Computed values

* CrFe2 [Fmmm, #69]: PET-OMat-S (machine-learned potential) (remark: not the ground state) energy of formation 0.0 eV per atom
* PdSi2 [I4/mcm]: r²SCAN density of states within about 0.2 eV of the Fermi level 0.335 states/eV per atom
* SiSn [P-3m1]: RPBE volume 28 Å³ per atom
* TiWAl2 [P3m1, #156]: PET-MAD-S 1.6 (machine-learned potential) lowest optical phonon at the zone centre (negative if imaginary) -98.23 cm⁻¹